Calculated properties

At the OFR2 level, trigonal ScGaAlN3 (scandium gallium aluminum nitride) (P3m1, no. 156) (uniaxial strain ∥ [1-100]: -0.5%) shows a mean atomic volume of 9.7 A^3/atom.